r²SCAN+rVV10 on r²SCAN geometries predicts that interstitially incorporated Al in amorphous Al₃O₃N (charge +1, Fermi level at mid-gap, mean over cells' lowest sites) (remark: not checked against measurements; a learned potential made the glass) has a heat of solution relative to bulk Al of 0.22 eV and a dissolution energy with respect to a free Al atom of -3.52 eV.

rev-vdW-DF2 on r²SCAN+rVV10 geometries predicts that one H2 molecule in hydrogenated amorphous silicon carbonitride (SiCN:H) with 39% H (modelled as Si36N22C28H54) (at one cell's lowest site, centred 2.2 Å from the nearest atom of the undisturbed glass, closest contact H to H 2.17 Å) (remark: not checked against measurements; the glass is a bond-switching model) has an incorporation energy E_inc (free-gas reference, negative means bound) of -0.13 eV.

r²SCAN+rVV10 on r²SCAN geometries predicts that interstitially incorporated Bi in amorphous SiO₂ (charge +1, Fermi level at mid-gap, mean over cells' lowest sites) (remark: not checked against measurements; a learned potential made the glass) has a heat of solution relative to bulk Bi of 2.40 eV and a dissolution energy with respect to a free Bi atom of -0.14 eV.

r²SCAN+rVV10 predicts that one H2 molecule in borosilicate glass (Si₃₀B₈O₇₂ model, Si:B = 15:4) (at one cell's lowest site, centred 2.98 Å from the nearest atom of the undisturbed glass, closest contact H to O 2.68 Å) (remark: not checked against measurements; the glass is a bond-switching model) has an incorporation energy E_inc (free-gas reference, negative means bound) of -0.13 eV and a zero-point vibrational energy (ZPVE) correction to the solution energy of 0.05 eV.

PBEsol on r²SCAN geometries gives the Ag(Si) defect in moly disilicide (No. 139) (remark: not checked against measurements; may not be converged with the cell's size) an E_sol(Ag), μ_Ag = E_bulk(Ag), μ_Si = E_bulk(Si) of 2.87 eV.

optB86b-vdW on r²SCAN geometries gives the Co(Cu) defect in copper (No. 225) (remark: not checked against measurements) a heat of solution of Co from bulk cobalt of 0.69 eV.

r²SCAN+rVV10 on rescaled r²SCAN geometries gives H trapped at a vacancy in W (Im-3m) (H next to 5 W, including the vacancy's formation, H taken from H2 gas) (remark: not checked against measurements; it has a very soft mode at the vacancy, so its vibrations are rough) a ΔE_sol (with r2SCAN ZPE correction) of 3.30 eV.

r²SCAN+rVV10 on rescaled r²SCAN geometries predicts that the V_Sc–C complex in scandium trialuminide (No. 221) (C next to 4 Al and 1 Sc, including the vacancy's formation, C taken from diamond, removed Sc referred to the pure element) (remark: not checked against measurements; a site further from the vacancy may bind it more) has a solution energy without ZPE correction of 3.66 eV.

DD-PBE0 on r²SCAN geometries gives an interstitial metal atom, La, in a-SiN:H with hydrogen concentration of 20 at.% (charge +3, Fermi level at mid-gap, mean over cells' lowest sites) (remark: not checked against measurements; the glass is a bond-switching model; the guest binds to a flaw of the glass in some cells) a dissolution energy with respect to a free La atom of -4.83 eV.

rev-vdW-DF2 on r²SCAN+rVV10 geometries gives one NH3 molecule in OSG (SiCOH) with a Si-CH₂-Si to Si-O-Si ratio of 1:3 (Si₃₂C₁₆O₄₈H₃₂ cell) (at one cell's lowest site, centred 2.35 Å from the nearest atom of the undisturbed glass, closest contact H to O 2.16 Å) (remark: not checked against measurements; the glass is a bond-switching model) an incorporation energy E_inc (free-gas reference, negative means bound) of -0.48 eV.

r²SCAN on rescaled RPBE geometries predicts that one oxygen atom captured by a single vacancy in cobalt metal (No. 225) (ferromagnetic, O next to 5 Co, including the vacancy's formation, O taken from H2O with release of H2) (remark: not checked against measurements; this functional tends to overestimate metals' moments) has a solution energy without ZPE correction of 2.85 eV and an E_sol incl. RPBE ZPE of 2.62 eV.

r²SCAN on r²SCAN+rVV10 geometries gives one NH3 molecule in phosphosilicate glass with one P to eight Si (modelled as Si32P4O74) (at one cell's lowest site, centred 2.41 Å from the nearest atom of the undisturbed glass, closest contact H to O 1.80 Å) (remark: not checked against measurements; the glass is a bond-switching model) an incorporation energy E_inc (free-gas reference, negative means bound) of -0.45 eV.

optB86b-vdW on r²SCAN geometries predicts that W on Ti's site in TiAl3 (I4/mmm) (remark: not checked against measurements) has an E_sol(W), μ_W = E_bulk(W), μ_Ti = E_bulk(Ti) of 0.73 eV.

rev-vdW-DF2 on r²SCAN+rVV10 geometries predicts that one NH3 molecule in porous methylated silica glass (SiCOH) containing two CH3 groups per three Si (modeled by Si₂₇C₁₈O₄₅H₅₄) (at one cell's lowest site, centred 2.71 Å from the nearest atom of the undisturbed glass, closest contact H to H 2.30 Å) (remark: not checked against measurements; the glass is a bond-switching model) has an incorporation energy E_inc (free-gas reference, negative means bound) of -0.38 eV.

DFT (r2SCAN) predicts that interstitially incorporated Ba in amorphous SiO₂ (charge +2, Fermi level at mid-gap, mean over cells' lowest sites) (remark: not checked against measurements; a learned potential made the glass) has a heat of solution relative to bulk Ba of -2.93 eV and a dissolution energy with respect to a free Ba atom of -4.94 eV.

PBEsol on r²SCAN geometries gives interstitially incorporated Mo in amorphous Si₄O₅N₂ (charge +3, Fermi level at mid-gap, mean over cells' lowest sites) (remark: not checked against measurements; a learned potential made the glass) a heat of solution relative to bulk Mo of 7.59 eV and a dissolution energy with respect to a free Mo atom of 0.47 eV.

PBEsol on r²SCAN geometries predicts that the Sn(Ti) defect in AlN₂Ti (No. 141) (an ordered alloy) (remark: not checked against measurements) has an E_sol(Sn), μ_Sn = E_bulk(Sn), μ_Ti = E_bulk(Ti) of 6.26 eV.

PBEsol on r²SCAN geometries gives an extra Mo atom in amorphous Zr2Al2O7 (charge +4, Fermi level at mid-gap, mean over cells' lowest sites) (remark: not checked against measurements; a learned potential made the glass) a heat of solution relative to bulk Mo of 1.39 eV and a dissolution energy with respect to a free Mo atom of -5.73 eV.

r²SCAN on r²SCAN+rVV10 geometries gives one H2 molecule in amorphous SiO₂ structure of typical density obtained via bond-switching moves (at one cell's lowest site, centred 2.81 Å from the nearest atom of the undisturbed glass, closest contact H to O 2.57 Å) (remark: not checked against measurements; the glass is a bond-switching model) an incorporation energy E_inc (free-gas reference, negative means bound) of -0.02 eV.

DFT (r2SCAN) predicts that the Si(Ir) defect in iridium (No. 225) (remark: not checked against measurements) has a heat of solution of Si from bulk silicon of -0.47 eV.

RPBE on r²SCAN geometries gives the Ruᵢ defect in divanadium nitride (No. 162) (remark: not checked against measurements) a heat of solution of Ru from bulk ruthenium of 4.60 eV.

DFT (r2SCAN) gives interstitially incorporated Mo in amorphous La₂O₃ (charge +6, Fermi level at mid-gap, mean over cells' lowest sites) (remark: not checked against measurements; a learned potential made the glass; the glass settled further in some cells) a heat of solution relative to bulk Mo of 0.30 eV and a dissolution energy with respect to a free Mo atom of -5.31 eV.

RPBE on r²SCAN geometries predicts that an Ag atom occupying a N lattice site in Ti₂CN (I4₁/amd) (alloy with an ordered atomic arrangement) (remark: not checked against measurements) has a defect formation energy of dissolved Ag, chemical potentials set by bulk Ag and N₂ of 7.00 eV.

r²SCAN+rVV10 on rescaled r²SCAN geometries gives the Oᵢ defect in gold (No. 225) (most stable site, O next to 4 Au, O taken from O2 gas) (remark: the same calculation in r2SCAN missed its lab check on heats of solution) a solution energy without ZPE correction of 1.16 eV and a ΔE_sol (with r2SCAN ZPE correction) of 1.18 eV.